Computed values

When Bi3GaSnZn (Imm2) (+2.25% shear strain between [001] and [100]) is calculated with r2SCAN meta-GGA, the D(E) averaged from about 0.2 eV below to about 0.2 eV above E_F is 0.108 states/eV per atom, the strain-induced change in total energy is 1.331 meV/atom and the shear stress is 0.563 GPa.
When FePtRh (I4mm) (+3.6% shear strain between [001] and [100]) is calculated with LDA (VWN) (remark: not the ground state), the D(E) averaged from about 0.2 eV below to about 0.2 eV above E_F is 1.354 states/eV per atom, the mean Fermi velocity ⟨v_F⟩ is 3.415 10⁵ m/s, the spin polarization ratio near the Fermi energy is 24.90 % and the largest local magnetic moment (spin contribution) is 2.477 Bohr magnetons.
When Pd5GaP (P4/mmm) is calculated with GGA-PBEsol, the D(E) averaged from about 0.2 eV below to about 0.2 eV above E_F is 0.124 states/eV per atom, the Voigt–Reuss–Hill shear modulus is 74.62 GPa, the Young's modulus (Voigt–Reuss–Hill average) is 198.4 GPa, the elastic stiffness c11 is 271.7 GPa, the elastic stiffness c12 is 179.4 GPa and the elastic stiffness c13 is 136.0 GPa.
When As3NaZn4 (R-3m) (+1.6% uniaxial strain along [11-20]) is calculated with rMS-RPBEl, the D(E) averaged from about 0.2 eV below to about 0.2 eV above E_F is 0.033 states/eV per atom.
When Fe3Al2Si (P-3m1) (-1% biaxial strain in the (0001) plane) is calculated with r2SCAN+SOC, the D(E) averaged from about 0.2 eV below to about 0.2 eV above E_F is 0.736 states/eV per atom, the largest local magnetic moment (spin contribution) is 0.492 Bohr magnetons and the maximum absolute local orbital moment is 0.022 Bohr magnetons.
When MoSb3W (Cm) (at 4 GPa) is calculated with SCAN, the D(E) averaged from about 0.2 eV below to about 0.2 eV above E_F is 0.395 states/eV per atom.
When MoNb2Se4Te2 (P3m1) is calculated with OFR2, the D(E) averaged from about 0.2 eV below to about 0.2 eV above E_F is 0.795 states/eV per atom.
When 1T-S2Ta (-1.5% uniaxial strain along [11-20]) is calculated with HSE06+D3(BJ), the D(E) averaged from about 0.2 eV below to about 0.2 eV above E_F is 0.384 states/eV per atom and the mean Fermi velocity ⟨v_F⟩ is 6.791 10⁵ m/s.
When Hf2MnSn2Zr4 (Amm2) is calculated with rVV10, the D(E) averaged from about 0.2 eV below to about 0.2 eV above E_F is 1.011 states/eV per atom.
We ran r2SCAN meta-GGA on Ir5Ni2 (I4/mmm) (at 2 GPa) and found that its D(E) averaged from about 0.2 eV below to about 0.2 eV above E_F is 1.046 states/eV per atom.
We ran GGA-PBEsol on CuF6Mo (R-3) and found that its D(E) averaged from about 0.2 eV below to about 0.2 eV above E_F is 0.742 states/eV per atom, its spin polarization ratio near the Fermi energy is 100 % and its largest local magnetic moment (spin contribution) is 1.105 Bohr magnetons.
We ran GGA-PBEsol on B4CoFe2Ni (Amm2) (+1% biaxial strain in the (010) plane, other dimensions held) and found that its D(E) averaged from about 0.2 eV below to about 0.2 eV above E_F is 0.394 states/eV per atom, its spin polarization ratio near the Fermi energy is -9.66 %, its largest local magnetic moment (spin contribution) is 0.722 Bohr magnetons and its mean in-plane stress σ_∥ (positive = tensile) is 7.109 GPa.
We ran SCAN+rVV10 on MgIr8 (I4/mmm) and found that its D(E) averaged from about 0.2 eV below to about 0.2 eV above E_F is 0.914 states/eV per atom.
We ran DFT-LDA on BaCu2P2 (I4/mmm) and found that its D(E) averaged from about 0.2 eV below to about 0.2 eV above E_F is 0.497 states/eV per atom.
When Ta3Re4Si (Pmmm) (on the lattice of V3Re4Si) is calculated with MVS, the D(E) averaged from about 0.2 eV below to about 0.2 eV above E_F is 0.404 states/eV per atom.
When As3SrW (C2/m) is calculated with rMS-RPBEl, the D(E) averaged from about 0.2 eV below to about 0.2 eV above E_F is 0.398 states/eV per atom.
We ran DFT-LDA on CoNiSn (F-43m) (remark: not the ground state) and found that its D(E) averaged from about 0.2 eV below to about 0.2 eV above E_F is 1.912 states/eV per atom, its mean Fermi velocity ⟨v_F⟩ is 1.711 10⁵ m/s, its spin polarization ratio near the Fermi energy is -68.03 % and its largest local magnetic moment (spin contribution) is 1.146 Bohr magnetons.
When AlBiTe (Cmc2_1) is calculated with vdW-DF2, the D(E) averaged from about 0.2 eV below to about 0.2 eV above E_F is 0.221 states/eV per atom.
We ran DFT-LDA on AlMg2Si2 (Immm) (+1.6% uniaxial strain along [010], other dimensions held) and found that its D(E) averaged from about 0.2 eV below to about 0.2 eV above E_F is 0.337 states/eV per atom, its strain-induced change in total energy is 2.756 meV/atom and its σ (uniaxial, tension positive) is 2.670 GPa.
When IrSb2 (Fm-3m) is calculated with rev-vdW-DF2, the D(E) averaged from about 0.2 eV below to about 0.2 eV above E_F is 0.469 states/eV per atom and the mean Fermi velocity ⟨v_F⟩ is 7.211 10⁵ m/s.
When PdPtSi (F-43m) is calculated with LAK, the D(E) averaged from about 0.2 eV below to about 0.2 eV above E_F is 0.438 states/eV per atom and the mean Fermi velocity ⟨v_F⟩ is 6.887 10⁵ m/s.
We ran rMS-RPBEl on AlCoF6 (R-3) (remark: doubtful: the average over energy may be far from the value at the Fermi level itself, and can even change the other way) and found that its D(E) averaged from about 0.2 eV below to about 0.2 eV above E_F is 0.631 states/eV per atom.
When PdSr5 (P4/mmm) is calculated with DFT-LDA, the D(E) averaged from about 0.2 eV below to about 0.2 eV above E_F is 0.852 states/eV per atom.
When Ca3Ga4Si2 (C2/m) (+2% uniaxial strain along [100], other dimensions held) is calculated with r2SCAN meta-GGA, the D(E) averaged from about 0.2 eV below to about 0.2 eV above E_F is 0.262 states/eV per atom, the strain-induced change in total energy is 2.401 meV/atom and the σ (uniaxial, tension positive) is 1.862 GPa.